Calculated properties

formula & symmetry & experimental value & theory & remark & heat of formation [eV per atom] \\
\hline
InGa2AlP4 & C2 & - & GGA-PBE & - & -0.42 \\
ordered ScAl$_{0.5}$In$_{0.5}$Si$_2$O$_7$ & C2, No. 5 & - & r2SCAN meta-GGA & - & -3.06 \\
Ta4Ti2NbVB8 & C2/m & - & vdW-DF-cx & doubtful: it includes the strain energy of another functional's geometry & -0.59 \\
MgZr$_3$ & Pm$\bar{3}$m, No. 221 & - & GGA-PBE & doubtful: it includes the strain energy of another functional's geometry & 0.02 \\
ordered Na$_{0.5}$Li$_{0.5}$Ta$_{0.5}$Nb$_{0.5}$O$_3$ & R3, No. 146 & - & SevenNet-0 (machine-learned potential) & - & -2.58 \\
YScInN$_3$ & I4mm, No. 107 & - & SevenNet-l3i5 (machine-learned potential) & - & -1.09 \\
Cs$_6$TeSF$_2$ & Fm$\bar{3}$m, No. 225 & - & SevenNet-0+D3(BJ) (machine-learned potential) & - & -1.66 \\
ordered Na$_{0.5}$Li$_{0.5}$Sn$_2$As$_2$ & P2/m, No. 10 & - & GGA-PBE & - & -0.25 \\
NbSnS4 & C2/m & - & PET-OMat-S (machine-learned potential) & doubtful: it includes the strain energy of another functional's geometry & -0.61 \\
GeBi2Te4 & R-3m & formation enthalpy = -114 kJ/mol & r2SCAN+rVV10 & doubtful: it includes the strain energy of another functional's geometry & -0.20 \\
antiperovskite Ca3PbO & Pm-3m & - & SCAN & doubtful: it includes the strain energy of another functional's geometry & -1.79 \\
Cd$_6$S$_5$Se & P3m1, No. 156 & - & PBEsol+D3 & doubtful: it includes the strain energy of another functional's geometry & -0.67 \\
Ca3CTe & Pm-3m & - & revTPSS & doubtful: it includes the strain energy of another functional's geometry & -0.64 \\
TiTa7Al2C6 & P3m1 & - & r2SCAN+rVV10 & doubtful: it includes the strain energy of another functional's geometry & -0.74 \\
Zr$_3$Cu$_3$PdSi$_2$ & P$\bar{6}$2m, No. 189 & - & GGA-PBE & doubtful: it includes the strain energy of another functional's geometry & -0.58 \\
Ta$_2$GeTe & Imm2, No. 44 & - & PET-OMat-S (machine-learned potential) & - & -0.04 \\